DFT results

| compound | theory | remark | E_ads (vs. isolated atom, negative = bound) [eV] |
|---|---|---|---|
| F adatom on bare MgO(100) | HSE06+D3(BJ)//r2SCAN+rVV10 | not checked against measurements | -1.780 |